Relaxed structures from a DFT study of interstitial H in amorphous In-Ga-Zn oxide (In:Ga:Zn = 1:1:4)

They can include metastable forms and reference structures, such as a clean host or a free molecule. Learned potentials proposed many of the starting structures, and made any amorphous part.

A periodic cell (Ga12HIn12O84Zn48, charge +1), relaxed in r2SCAN:
157
Lattice="12.4251 0 0 0 12.4251 0 0 0 12.4251" pbc="T T T"
Zn 5.894 9.178 0.204
O 3.967 0.737 0.34
Zn 5.681 1.724 0.293
Zn 3.873 4.507 0.296
Zn 10.715 3.31 0.596
O 9.911 10.177 0.581
O 2.293 10.847 0.627
O 2.048 3.613 0.779
Ga 10.616 8.515 0.795
O 5.505 3.657 0.876
Zn 7.459 4.138 0.851
Ga 1.168 12.377 0.88
O 11.205 5.153 1.017
In 0.896 5.539 1.101
O 2.962 6.104 1.096
O 4.274 8.513 1.077
O 12.419 8.577 1.134
O 11.777 12.138 1.196
O 8.888 0.199 1.496
Zn 7.654 7.061 1.542
O 7.238 9.04 1.53
Zn 8.396 10.625 1.607
O 9.619 7.296 1.723
Zn 3.358 9.967 2.144
O 10.661 2.396 2.226
Ga 10.546 0.605 2.275
Zn 4.188 0.659 2.329
O 1.671 0.921 2.292
O 6.042 1.329 2.252
Ga 2.025 2.735 2.414
In 4.097 6.987 2.641
O 8.064 4.494 2.656
Zn 10.761 6.029 2.728
Zn 5.507 3.161 2.846
O 6.213 6.817 2.923
O 0.355 6.49 2.964
Zn 7.554 0.518 3.066
O 3.669 2.444 3.183
In 0.567 8.584 3.238
O 2.722 8.544 3.335
O 7.735 10.997 3.347
O 3.792 11.482 3.325
Zn 9.306 3.279 3.384
Zn 6.659 8.796 3.383
O 0.981 3.776 3.465
O 0.719 10.655 3.572
Zn 1.894 12.098 3.944
O 10.598 0.142 4.02
O 10.999 8.909 4.008
Zn 7.107 5.393 4.057
O 3.351 5.909 4.246
Zn 1.459 5.492 4.311
O 8.094 1.831 4.387
O 9.838 6.138 4.397
O 5.797 3.895 4.601
In 11.413 10.834 4.744
Zn 0.052 2.683 4.757
O 5.35 9.114 4.785
O 10.622 3.269 4.859
Zn 4.972 11.111 4.854
Ga 9.798 7.876 4.966
O 8.058 8.645 4.962
O 1.478 1.203 5.075
Zn 3.212 2.157 5.058
Ga 8.111 10.589 5.068
Zn 9.783 1.446 5.251
In 3.311 8.645 5.379
Zn 6.506 2.189 5.513
Zn 10.876 5.052 5.619
O 6.679 11.627 5.641
In 4.551 5.123 5.831
O 1.284 8.694 5.923
O 4.768 1.367 6.032
O 0.309 5.774 5.965
O 6.893 5.967 5.957
O 9.625 10.685 6.097
O 2.894 3.778 6.227
O 3.33 10.744 6.152
O 4.356 7.196 6.472
In 6.394 7.961 6.465
O 12.398 11.543 6.482
O 10.441 7.846 6.719
O 0.174 2.932 6.839
Zn 0.002 7.593 6.775
Zn 1.497 10.389 6.891
O 10.3 1.215 7.042
Zn 7.97 4.758 6.986
In 0.819 0.982 7.127
O 7.377 2.91 7.183
O 9.837 4.906 7.322
Zn 4.115 12.173 7.286
In 1.345 4.619 7.423
Zn 4.05 2.56 7.507
Zn 6.943 11.454 7.476
Zn 10.708 11.836 7.476
Zn 9.219 9.157 7.663
O 7.187 9.461 7.705
Zn 10.953 3.279 7.835
O 2.737 1.003 7.913
Zn 8.688 1.771 8
O 4.774 4.418 7.986
H 5.888 5.865 8.234
Zn 3.963 7.123 8.397
O 5.961 6.759 8.62
O 8.022 0.095 8.731
O 2.429 5.988 8.71
In 10.438 6.407 8.694
O 5.402 11.574 8.662
Zn 6.25 3.347 8.802
O 12.163 4.763 8.806
O 12.197 7.676 8.841
O 1.166 10.392 8.833
O 10.29 10.509 8.844
O 4.243 8.918 8.879
O 12.354 0.55 9.05
O 8.904 7.738 9.047
O 5.064 1.925 9.218
O 9.87 2.592 9.333
Zn 11.894 9.496 9.391
In 5.989 9.712 9.621
Zn 2.825 9.798 9.645
Zn 3.582 4.63 9.664
O 7.395 4.562 9.662
Zn 6.215 0.492 9.818
Zn 3.281 1.34 9.803
Ga 9.074 11.524 9.849
Zn 1.243 6.979 9.957
Ga 0.972 11.892 10.117
Zn 11.234 1.576 10.244
O 2.593 3.091 10.218
O 2.882 11.806 10.291
Zn 8.92 3.8 10.492
O 7.984 10.268 10.538
Ga 11.988 4.67 10.63
O 10.24 5.309 10.567
In 6.46 6.108 10.657
Ga 8.584 8.51 10.676
O 6.727 8.149 11.041
O 2.204 8.399 10.997
O 10.016 0.124 11.106
O 4.41 5.733 11.15
O 12.307 10.575 11.132
O 11.91 3.009 11.438
O 0.788 5.767 11.422
O 6.877 0.979 11.477
O 10.11 7.95 11.515
O 5.098 10.476 11.479
O 0.981 0.683 11.634
Zn 1.44 2.59 11.647
Ga 3.741 11.575 11.93
Zn 3.469 7.351 12.039
Zn 1.113 9.37 12.248
Ga 10.98 11.366 12.175
Zn 8.558 1.175 12.285
O 8.864 3.103 12.316
Zn 9.757 6.09 12.301
O 7.732 5.891 12.391

A periodic cell (Ga12HIn12O84Zn48, charge +1), relaxed in HSE06:
157
Lattice="12.4251 0 0 0 12.4251 0 0 0 12.4251" pbc="T T T"
Zn 5.878 9.169 0.2
Zn 5.678 1.711 0.303
Zn 3.875 4.504 0.298
O 3.97 0.716 0.353
Zn 10.713 3.32 0.603
O 9.908 10.193 0.573
O 2.286 10.85 0.631
O 2.035 3.615 0.794
Zn 7.461 4.147 0.85
Ga 10.601 8.532 0.781
O 5.505 3.648 0.878
Ga 1.168 12.382 0.877
O 11.213 5.163 1.005
In 0.902 5.529 1.087
O 2.962 6.096 1.109
O 4.262 8.511 1.088
O 12.398 8.607 1.128
O 11.775 12.151 1.186
O 8.893 0.206 1.5
Zn 7.656 7.083 1.528
O 7.228 9.053 1.52
Zn 8.389 10.636 1.6
O 9.623 7.315 1.718
O 10.655 2.395 2.228
Zn 3.345 9.968 2.158
Ga 10.549 0.609 2.272
Zn 4.192 0.653 2.337
O 1.656 0.926 2.29
O 6.041 1.323 2.264
Ga 2.02 2.732 2.421
In 4.084 6.995 2.644
O 8.041 4.473 2.667
Zn 10.786 6.065 2.71
Zn 5.497 3.151 2.848
O 0.38 6.503 2.932
O 6.195 6.83 2.901
Zn 7.558 0.518 3.071
O 3.659 2.434 3.185
In 0.564 8.594 3.205
O 2.712 8.542 3.35
O 7.738 10.996 3.347
O 3.79 11.48 3.331
Zn 9.296 3.268 3.391
Zn 6.664 8.796 3.376
O 0.993 3.775 3.479
O 0.727 10.646 3.587
Zn 1.889 12.108 3.937
O 10.612 0.132 4.011
Zn 7.064 5.402 4.031
O 11.029 8.912 4.025
O 3.359 5.919 4.247
Zn 1.464 5.502 4.297
O 8.096 1.822 4.4
O 9.875 6.157 4.385
O 5.774 3.905 4.606
In 11.427 10.837 4.742
Zn 0.06 2.694 4.772
O 5.348 9.099 4.779
O 10.625 3.271 4.865
O 8.07 8.646 4.95
Zn 4.969 11.093 4.862
Ga 9.811 7.885 4.963
O 1.48 1.203 5.087
Zn 3.21 2.164 5.064
Ga 8.114 10.583 5.061
Zn 9.801 1.441 5.24
In 3.315 8.645 5.386
Zn 6.508 2.209 5.522
Zn 10.881 5.061 5.612
O 6.682 11.6 5.65
In 4.536 5.127 5.832
O 6.903 5.981 5.939
O 4.77 1.376 6.036
O 0.321 5.773 5.962
O 1.322 8.686 5.979
O 9.633 10.68 6.075
O 2.891 3.788 6.239
O 3.352 10.735 6.167
In 6.396 7.957 6.44
O 4.37 7.196 6.465
O 12.409 11.549 6.478
O 10.447 7.848 6.713
Zn 0.006 7.59 6.775
O 0.184 2.93 6.855
Zn 7.991 4.764 6.933
Zn 1.51 10.393 6.901
O 10.295 1.209 7.037
In 0.822 0.985 7.132
O 7.396 2.93 7.186
O 9.847 4.924 7.32
Zn 4.122 12.181 7.298
In 1.34 4.626 7.417
Zn 10.703 11.826 7.449
Zn 4.051 2.558 7.507
Zn 6.948 11.423 7.484
Zn 9.218 9.144 7.661
O 7.18 9.428 7.697
Zn 10.957 3.292 7.835
O 2.732 1.004 7.915
Zn 8.697 1.766 8
O 4.772 4.42 7.976
H 5.873 5.841 8.246
Zn 3.974 7.119 8.386
O 5.955 6.728 8.635
O 8.026 0.091 8.725
O 2.429 5.981 8.701
In 10.445 6.409 8.695
O 5.412 11.558 8.667
Zn 6.249 3.356 8.783
O 12.173 4.769 8.808
O 12.187 7.677 8.847
O 1.171 10.4 8.843
O 10.284 10.512 8.833
O 4.234 8.906 8.904
O 8.915 7.726 9.043
O 12.373 0.564 9.054
O 5.076 1.914 9.2
O 9.875 2.601 9.326
Zn 11.897 9.509 9.381
In 5.974 9.702 9.619
Zn 3.579 4.636 9.664
Zn 2.818 9.788 9.669
Zn 6.229 0.493 9.812
Zn 3.293 1.344 9.799
O 7.344 4.52 9.757
Ga 9.069 11.515 9.842
Zn 1.238 6.967 9.951
Ga 0.976 11.899 10.118
Zn 11.229 1.575 10.238
O 2.629 3.088 10.255
O 2.879 11.807 10.3
Zn 8.925 3.803 10.495
O 7.974 10.254 10.505
Ga 11.981 4.668 10.629
O 10.243 5.316 10.559
In 6.442 6.105 10.673
Ga 8.568 8.501 10.657
O 6.721 8.141 11.032
O 2.185 8.387 11.008
O 10.009 0.116 11.095
O 12.302 10.589 11.13
O 4.404 5.737 11.158
O 11.909 3.011 11.433
O 0.785 5.756 11.42
O 6.868 0.947 11.493
O 10.084 7.957 11.516
O 5.077 10.462 11.474
O 0.991 0.685 11.636
Zn 1.437 2.598 11.65
Ga 3.735 11.57 11.933
Zn 3.455 7.346 12.05
Zn 1.101 9.385 12.242
Ga 10.979 11.377 12.171
Zn 8.55 1.175 12.284
O 8.868 3.099 12.321
Zn 9.755 6.099 12.294
O 7.729 5.901 12.396

A periodic cell (Ga12HIn12O84Zn48, charge +1), relaxed in r2SCAN:
157
Lattice="12.4251 0 0 0 12.4251 0 0 0 12.4251" pbc="T T T"
Zn 8.692 1.182 0.013
Zn 3.807 4.299 0.026
Zn 5.93 9.236 0.161
O 4.015 0.66 0.337
Zn 5.722 1.637 0.417
Zn 10.714 3.325 0.524
O 9.871 10.173 0.489
O 2.326 10.8 0.574
Ga 10.611 8.521 0.72
O 1.846 3.592 0.821
O 5.493 3.587 0.79
Zn 7.427 4.137 0.809
O 11.19 5.166 0.94
Ga 1.226 12.322 0.933
In 0.9 5.554 1.028
O 3.011 5.978 0.955
O 4.316 8.462 0.982
O 12.413 8.591 1.054
O 11.823 12.077 1.238
Zn 7.603 7.082 1.402
O 8.996 0.182 1.622
O 9.588 7.307 1.631
O 7.202 9.059 1.563
Zn 8.424 10.613 1.636
Zn 3.411 9.917 2.068
O 10.693 2.415 2.157
Ga 10.657 0.622 2.329
O 1.765 0.853 2.343
Zn 4.106 0.667 2.362
O 5.992 1.327 2.388
Ga 1.932 2.698 2.414
In 4.115 6.896 2.474
O 8.063 4.449 2.611
Zn 10.731 6.038 2.655
Zn 5.477 3.203 2.789
O 0.343 6.477 2.89
O 6.222 6.759 2.854
Zn 7.533 0.484 3.096
O 3.634 2.537 3.105
In 0.545 8.598 3.131
O 2.685 8.479 3.159
O 3.879 11.391 3.231
Zn 9.311 3.243 3.344
Zn 6.632 8.699 3.411
O 7.794 10.992 3.379
O 0.986 3.719 3.573
O 0.746 10.636 3.573
O 10.995 8.921 3.973
O 10.812 0.268 4.091
Zn 7.193 5.396 4.059
Zn 2.057 11.909 4.195
Zn 1.433 5.479 4.261
O 3.326 6.093 4.266
O 9.788 6.161 4.319
O 8.099 1.825 4.387
O 5.796 3.946 4.534
In 11.443 10.846 4.731
Zn 0.012 2.615 4.806
O 10.599 3.267 4.846
O 5.275 8.98 4.814
Zn 4.932 10.943 4.823
Zn 3.129 2.294 4.95
Ga 9.775 7.893 4.917
O 8.021 8.623 4.973
O 1.512 1.185 5.132
Ga 8.056 10.561 5.108
In 3.276 8.22 5.185
Zn 9.762 1.452 5.266
Zn 6.496 2.256 5.461
Zn 10.776 5.063 5.577
O 6.599 11.594 5.631
In 4.629 5.126 5.827
O 0.235 5.813 5.888
O 1.396 8.645 5.946
O 3.117 11.069 5.865
O 4.689 1.573 5.992
O 6.912 5.923 5.988
O 2.846 3.942 6.112
O 9.626 10.695 6.06
O 4.371 7.078 6.529
O 0.011 11.507 6.498
In 6.39 7.889 6.584
Zn 12.409 7.635 6.701
O 10.436 7.866 6.667
O 0.175 2.938 6.862
Zn 1.585 10.337 6.888
Zn 3.942 12.399 6.966
O 10.284 1.189 7.053
In 0.835 0.978 7.16
O 7.327 2.865 7.174
In 1.295 4.714 7.339
Zn 7.859 4.806 7.283
O 9.804 4.927 7.308
Zn 3.838 2.695 7.42
Zn 10.73 11.813 7.428
Zn 6.865 11.515 7.491
Zn 9.226 9.186 7.625
O 7.209 9.565 7.64
Zn 10.934 3.318 7.814
Zn 8.666 1.758 7.954
O 4.709 4.282 8.046
O 2.743 1.233 8.06
Zn 4.009 7.184 8.436
O 5.161 11.752 8.379
In 10.45 6.447 8.633
O 4.159 9.111 8.562
O 2.441 6.008 8.675
O 5.986 7.217 8.714
O 7.98 0.095 8.806
H 5.172 0.231 8.783
Zn 6.177 3.21 8.769
O 12.165 4.803 8.767
O 12.208 7.713 8.777
O 1.208 10.447 8.824
O 10.321 10.511 8.814
O 8.9 7.759 9.002
O 12.392 0.585 9.072
O 9.832 2.597 9.291
O 7.412 4.582 9.404
Zn 11.954 9.534 9.355
O 5.321 1.683 9.535
In 6.014 9.352 9.495
Zn 3.575 4.697 9.638
Zn 2.9 9.892 9.643
Ga 9.12 11.48 9.847
Zn 1.252 7.025 9.898
Zn 3.432 1.422 9.963
Ga 1.005 11.926 10.141
Zn 6.657 0.536 10.204
Zn 11.189 1.58 10.195
O 2.906 11.883 10.295
Zn 8.885 3.843 10.415
O 7.967 10.238 10.438
O 10.216 5.322 10.5
In 6.51 6.143 10.466
Ga 11.967 4.711 10.589
O 2.998 3.181 10.726
Ga 8.641 8.522 10.658
O 2.27 8.405 10.924
O 4.493 5.784 11.045
O 10.039 0.115 11.102
O 12.329 10.584 11.114
O 6.847 8.117 11.159
O 11.913 3.025 11.348
O 5.055 10.354 11.286
O 0.784 5.8 11.355
O 10.185 7.941 11.434
O 0.976 0.669 11.693
Zn 1.401 2.557 11.663
Zn 3.535 7.305 11.947
Ga 3.797 11.522 11.894
O 6.986 0.515 11.981
O 8.842 3.089 12.224
Zn 9.741 6.093 12.246
Zn 1.153 9.347 12.178
Ga 11.02 11.37 12.187
O 7.733 5.83 12.286

A periodic cell (Ga12HIn12O84Zn48, charge +1), relaxed in HSE06:
157
Lattice="12.4251 0 0 0 12.4251 0 0 0 12.4251" pbc="T T T"
Zn 3.822 4.298 0.025
Zn 5.921 9.226 0.16
O 4.02 0.638 0.345
Zn 5.719 1.625 0.42
Zn 10.712 3.333 0.533
O 9.877 10.184 0.49
O 2.322 10.802 0.573
Ga 10.606 8.533 0.713
O 1.835 3.591 0.836
O 5.499 3.581 0.793
Zn 7.433 4.143 0.813
O 11.199 5.172 0.934
Ga 1.228 12.329 0.924
In 0.906 5.54 1.019
O 3.014 5.969 0.961
O 4.307 8.46 0.988
O 12.402 8.617 1.051
O 11.824 12.095 1.222
Zn 7.607 7.092 1.397
O 8.995 0.19 1.609
O 9.594 7.319 1.625
O 7.194 9.063 1.565
Zn 8.418 10.618 1.629
Zn 3.392 9.915 2.077
O 10.684 2.413 2.16
Ga 10.651 0.622 2.319
O 1.749 0.853 2.339
Zn 4.117 0.652 2.365
O 5.995 1.319 2.387
Ga 1.933 2.689 2.419
In 4.105 6.898 2.469
O 8.043 4.437 2.628
Zn 10.755 6.067 2.643
Zn 5.471 3.186 2.793
O 6.203 6.762 2.839
O 0.367 6.487 2.862
Zn 7.543 0.49 3.098
O 3.63 2.515 3.107
In 0.542 8.607 3.106
O 2.673 8.469 3.163
O 3.875 11.384 3.236
Zn 9.302 3.235 3.353
Zn 6.631 8.684 3.415
O 7.807 11 3.376
O 1.01 3.716 3.584
O 0.752 10.623 3.592
O 11.019 8.923 3.983
O 10.791 0.241 4.073
Zn 7.152 5.398 4.051
Zn 2.056 11.914 4.202
Zn 1.432 5.485 4.253
O 3.333 6.099 4.263
O 9.825 6.179 4.31
O 8.098 1.822 4.4
O 5.769 3.955 4.542
In 11.449 10.847 4.725
Zn 0.022 2.639 4.822
O 5.262 8.956 4.816
Zn 4.916 10.916 4.835
O 10.604 3.27 4.853
Ga 9.787 7.902 4.916
Zn 3.124 2.308 4.955
O 8.03 8.619 4.964
O 1.511 1.193 5.146
Ga 8.058 10.551 5.095
In 3.274 8.185 5.177
Zn 9.779 1.45 5.256
Zn 6.502 2.281 5.478
Zn 10.77 5.072 5.578
O 6.596 11.553 5.633
In 4.619 5.123 5.839
O 0.247 5.81 5.889
O 3.12 11.098 5.874
O 4.687 1.594 5.998
O 6.91 5.927 5.992
O 1.438 8.628 5.99
O 9.627 10.68 6.043
O 2.841 3.957 6.127
O 4.375 7.068 6.527
O 0.012 11.516 6.489
In 6.381 7.876 6.587
Zn 12.418 7.632 6.7
O 10.446 7.868 6.661
O 0.177 2.94 6.88
Zn 1.591 10.344 6.879
Zn 3.932 0.003 6.97
O 10.266 1.181 7.05
In 0.832 0.984 7.164
O 7.338 2.874 7.191
In 1.287 4.718 7.341
Zn 7.864 4.812 7.293
O 9.811 4.944 7.315
Zn 3.835 2.702 7.422
Zn 10.72 11.804 7.4
Zn 6.851 11.476 7.493
Zn 9.229 9.177 7.621
O 7.198 9.53 7.646
Zn 10.93 3.327 7.816
Zn 8.663 1.741 7.97
O 2.728 1.251 8.065
O 4.705 4.285 8.051
Zn 4.009 7.183 8.43
O 5.167 11.803 8.376
In 10.461 6.45 8.638
O 4.175 9.108 8.588
H 5.188 0.299 8.732
O 2.438 5.999 8.675
O 5.987 7.203 8.721
O 7.974 0.075 8.804
Zn 6.177 3.221 8.774
O 12.172 4.811 8.772
O 12.202 7.715 8.781
O 1.214 10.455 8.822
O 10.317 10.515 8.804
O 8.915 7.752 9.001
O 12.406 0.594 9.072
O 9.837 2.6 9.289
Zn 11.959 9.548 9.338
O 7.409 4.585 9.427
O 5.322 1.692 9.533
In 6.021 9.312 9.503
Zn 3.573 4.697 9.646
Zn 2.898 9.889 9.645
Ga 9.117 11.472 9.84
Zn 1.246 7.014 9.896
Zn 3.438 1.426 9.961
Ga 1.01 11.931 10.137
Zn 6.61 0.47 10.186
Zn 11.191 1.578 10.193
O 2.905 11.879 10.301
Zn 8.896 3.848 10.417
O 7.97 10.224 10.424
O 10.224 5.33 10.496
In 6.506 6.137 10.473
Ga 11.965 4.709 10.591
Ga 8.642 8.514 10.647
O 2.999 3.182 10.736
O 2.261 8.398 10.926
O 4.499 5.789 11.046
O 10.038 0.104 11.09
O 12.329 10.596 11.109
O 6.852 8.107 11.154
O 11.912 3.027 11.347
O 5.059 10.355 11.285
O 0.782 5.792 11.358
O 10.174 7.946 11.439
O 0.993 0.673 11.688
Zn 1.399 2.567 11.671
Ga 3.793 11.513 11.893
O 6.981 0.531 11.954
Zn 3.525 7.301 11.953
O 8.847 3.091 12.226
Zn 9.744 6.098 12.244
Zn 1.147 9.359 12.168
Ga 11.021 11.376 12.182
O 7.734 5.836 12.287
Zn 8.682 1.179 12.419

A periodic cell (Ga12HIn12O84Zn48, charge +1), relaxed in r2SCAN:
157
Lattice="12.4251 0 0 0 12.4251 0 0 0 12.4251" pbc="T T T"
Zn 5.984 9.445 0.294
O 4.054 0.64 0.427
Zn 5.756 1.626 0.393
Zn 3.931 4.49 0.37
Zn 10.716 3.391 0.497
O 9.791 10.217 0.485
O 2.297 10.842 0.589
O 2.044 3.639 0.723
Ga 10.57 8.586 0.822
O 5.554 3.57 0.91
Zn 7.517 4.016 0.895
Ga 1.188 12.376 0.856
O 11.197 5.244 1.002
In 0.901 5.638 1.092
O 4.361 8.534 1.065
O 3.004 6.083 1.191
Zn 7.584 7.007 1.228
O 12.355 8.608 1.226
O 11.784 12.139 1.173
O 9.063 0.426 1.499
O 9.485 7.388 1.687
Zn 8.506 10.892 1.731
O 6.849 10.032 1.894
Zn 3.367 9.973 2.102
O 10.881 2.585 2.175
Ga 10.733 0.792 2.286
O 1.595 0.949 2.279
Ga 2.065 2.717 2.308
Zn 4.302 0.621 2.434
O 6.153 1.306 2.38
O 8.166 4.54 2.637
Zn 10.682 6.107 2.693
O 6.314 6.865 2.739
In 4.131 7.071 2.667
Zn 5.524 3.17 2.889
O 0.331 6.471 2.997
Zn 7.773 0.629 3.094
O 3.705 2.436 3.131
Zn 9.497 3.42 3.343
O 2.653 8.578 3.25
Zn 6.657 8.756 3.254
O 3.726 11.469 3.318
In 0.516 8.619 3.364
O 0.598 10.708 3.591
O 8.937 11.393 3.586
O 1.264 3.671 3.669
Zn 1.858 12.078 3.933
Zn 7.27 5.533 4.043
O 10.927 8.983 4.023
O 11.151 0.626 4.074
O 8.279 1.993 4.355
Zn 1.457 5.528 4.355
O 3.35 6.214 4.443
O 9.807 6.19 4.395
O 5.836 4.159 4.518
Zn 12.422 2.478 4.636
O 5.257 8.947 4.621
In 11.199 11.016 4.611
O 8.037 8.715 4.819
Zn 4.818 10.905 4.834
Zn 2.829 2.623 4.896
O 10.722 3.383 4.863
Ga 9.779 7.925 4.976
Ga 8.172 10.608 5.013
O 1.56 1.175 5.085
Zn 9.89 1.581 5.299
In 3.212 8.379 5.338
Zn 6.819 2.646 5.395
O 6.603 11.505 5.427
Zn 10.866 5.126 5.663
O 5.006 1.819 5.829
O 1.13 8.549 5.751
In 4.671 5.269 6.004
O 0.328 5.737 6.015
O 6.984 6.075 6.009
O 3.177 10.489 5.995
H 4.585 2.654 6.113
O 9.57 10.704 6.213
O 3.044 3.922 6.26
In 6.418 8.084 6.271
O 12.326 11.553 6.422
O 4.481 7.315 6.64
Zn 1.259 10.236 6.716
Zn 12.366 7.516 6.817
O 10.357 7.848 6.751
O 0.265 2.863 6.883
In 0.923 0.908 7.095
O 10.248 1.24 7.092
O 7.353 3.029 7.229
Zn 7.012 11.479 7.308
O 9.845 4.945 7.361
Zn 7.9 4.977 7.377
Zn 4.787 0.978 7.492
In 1.43 4.578 7.458
Zn 10.706 11.85 7.497
O 7.163 9.508 7.599
Zn 9.177 9.162 7.735
O 2.864 0.536 7.826
Zn 11.009 3.301 7.822
Zn 3.604 11.077 7.809
Zn 8.646 1.849 8.026
O 4.857 4.93 8.159
Zn 4.127 7.143 8.534
O 5.431 11.706 8.453
O 3.973 9.313 8.572
O 7.984 0.105 8.692
Zn 6.034 3.522 8.691
O 2.438 6.103 8.72
In 10.394 6.452 8.728
O 12.216 4.772 8.781
O 12.162 7.688 8.85
O 1.129 10.355 8.782
O 10.261 10.51 8.883
O 12.407 0.557 9.027
O 5.134 1.903 9.2
O 8.822 7.75 9.164
O 9.855 2.653 9.332
O 7.417 4.735 9.448
Zn 11.854 9.502 9.432
O 5.728 7.592 9.499
In 5.894 9.658 9.477
Zn 3.217 1.424 9.579
Zn 3.571 4.697 9.668
Zn 2.631 9.596 9.825
Ga 8.987 11.484 9.831
Zn 6.28 0.47 9.868
Zn 1.206 6.951 9.958
O 2.518 3.119 10.053
Ga 0.988 11.882 10.106
Zn 11.218 1.582 10.163
O 2.888 11.808 10.251
Zn 8.855 3.903 10.442
O 7.845 10.196 10.421
O 10.28 5.317 10.542
Ga 12.016 4.649 10.585
In 6.508 6.178 10.721
Ga 8.618 8.537 10.832
O 9.995 0.097 11.036
O 2.164 8.302 11.14
O 12.323 10.58 11.15
O 4.447 5.66 11.253
O 5.038 10.396 11.335
O 11.927 2.992 11.386
O 0.797 5.74 11.422
O 10.261 8 11.499
O 1.029 0.693 11.615
O 6.898 0.785 11.575
Zn 1.461 2.604 11.575
O 7.176 8.053 11.943
Ga 3.755 11.574 11.878
Zn 3.589 7.318 12.089
Zn 8.631 1.175 12.2
O 8.898 3.072 12.225
Zn 9.826 6.14 12.249
Ga 10.962 11.385 12.158
O 7.857 5.607 12.257
Zn 1.071 9.364 12.35

A periodic cell (Ga12HIn12O84Zn48, charge +1), relaxed in HSE06:
157
Lattice="12.4251 0 0 0 12.4251 0 0 0 12.4251" pbc="T T T"
Zn 5.974 9.425 0.288
O 4.062 0.615 0.423
Zn 5.753 1.615 0.394
Zn 3.938 4.489 0.364
Zn 10.719 3.394 0.504
O 9.798 10.229 0.478
O 2.294 10.843 0.592
O 2.038 3.638 0.751
Ga 10.565 8.599 0.809
Ga 1.194 12.38 0.847
O 5.558 3.565 0.905
Zn 7.525 4.023 0.891
O 11.216 5.244 0.996
In 0.915 5.611 1.086
O 4.344 8.536 1.068
O 3.008 6.078 1.192
Zn 7.59 7.013 1.217
O 12.338 8.649 1.232
O 11.789 12.162 1.156
O 9.061 0.424 1.494
O 9.494 7.393 1.669
Zn 8.5 10.891 1.719
O 6.858 10.001 1.874
Zn 3.356 9.982 2.115
O 10.851 2.578 2.179
Ga 10.725 0.788 2.283
O 1.603 0.948 2.27
Ga 2.061 2.716 2.335
Zn 4.299 0.616 2.425
O 6.147 1.303 2.381
O 8.141 4.523 2.651
Zn 10.72 6.144 2.678
O 6.295 6.872 2.719
In 4.117 7.082 2.656
Zn 5.518 3.165 2.88
O 0.36 6.489 2.967
Zn 7.773 0.64 3.099
O 3.703 2.427 3.134
In 0.518 8.631 3.349
O 2.648 8.582 3.256
Zn 6.65 8.754 3.254
O 3.724 11.476 3.332
Zn 9.48 3.407 3.357
O 0.604 10.705 3.61
O 8.884 11.396 3.572
O 1.268 3.688 3.671
Zn 1.844 12.102 3.924
Zn 7.223 5.535 4.023
O 10.939 8.993 4.024
O 11.123 0.587 4.062
Zn 1.468 5.54 4.348
O 8.264 1.992 4.377
O 3.362 6.236 4.433
O 9.84 6.215 4.375
O 5.809 4.162 4.522
O 5.255 8.942 4.623
In 11.21 11.008 4.615
Zn 0.032 2.553 4.709
O 8.038 8.718 4.815
Zn 4.811 10.894 4.844
Zn 2.892 2.591 4.925
O 10.719 3.384 4.878
Ga 9.782 7.939 4.967
Ga 8.163 10.61 5.007
O 1.566 1.19 5.103
Zn 9.903 1.572 5.282
In 3.212 8.378 5.334
Zn 6.804 2.666 5.409
O 6.597 11.49 5.45
Zn 10.844 5.142 5.659
O 1.142 8.542 5.751
O 4.959 1.886 5.884
In 4.656 5.28 5.997
O 0.322 5.737 6.007
O 6.979 6.081 6.001
O 3.19 10.468 6.022
H 4.587 2.714 6.234
O 3.016 3.963 6.243
O 9.573 10.701 6.186
In 6.415 8.078 6.254
O 12.332 11.559 6.421
O 4.482 7.317 6.629
O 10.358 7.855 6.737
Zn 1.263 10.234 6.701
Zn 12.36 7.517 6.804
O 0.275 2.86 6.891
In 0.923 0.904 7.102
O 10.243 1.235 7.083
O 7.365 3.034 7.233
Zn 7.016 11.441 7.327
In 1.419 4.599 7.443
Zn 7.899 4.985 7.382
O 9.848 4.968 7.371
Zn 4.776 0.948 7.502
Zn 10.694 11.842 7.47
O 7.158 9.474 7.595
Zn 9.175 9.147 7.732
O 2.853 0.526 7.842
Zn 11.01 3.313 7.821
Zn 3.602 11.055 7.837
Zn 8.655 1.84 8.024
O 4.851 4.91 8.136
Zn 4.137 7.141 8.523
O 5.432 11.688 8.454
O 3.974 9.293 8.602
O 7.989 0.094 8.692
Zn 6.038 3.518 8.681
O 2.44 6.095 8.715
In 10.404 6.455 8.737
O 12.231 4.762 8.786
O 12.157 7.684 8.846
O 1.132 10.357 8.775
O 10.257 10.51 8.869
O 0.002 0.57 9.031
O 5.142 1.893 9.193
O 8.837 7.738 9.161
O 9.863 2.656 9.324
Zn 11.858 9.51 9.416
O 7.407 4.732 9.46
O 5.737 7.576 9.504
In 5.89 9.633 9.482
Zn 3.226 1.432 9.579
Zn 3.571 4.7 9.662
Zn 2.621 9.598 9.838
Ga 8.989 11.474 9.828
Zn 6.29 0.467 9.862
Zn 1.203 6.937 9.954
O 2.553 3.115 10.097
Ga 0.993 11.883 10.103
Zn 11.218 1.581 10.162
O 2.884 11.774 10.258
Zn 8.866 3.91 10.438
O 7.846 10.182 10.397
O 10.293 5.321 10.538
Ga 12.019 4.642 10.586
In 6.506 6.168 10.725
Ga 8.611 8.526 10.82
O 9.995 0.087 11.026
O 2.149 8.295 11.142
O 12.322 10.59 11.143
O 4.454 5.662 11.252
O 5.041 10.389 11.33
O 11.93 2.99 11.386
O 0.799 5.727 11.424
O 10.25 8.007 11.497
O 1.055 0.693 11.611
O 6.902 0.797 11.569
Zn 1.463 2.609 11.592
O 7.173 8.043 11.925
Ga 3.754 11.556 11.877
Zn 3.577 7.314 12.091
Zn 8.632 1.177 12.197
O 8.903 3.075 12.22
Zn 9.836 6.144 12.248
Ga 10.967 11.393 12.155
O 7.86 5.612 12.252
Zn 1.064 9.37 12.345
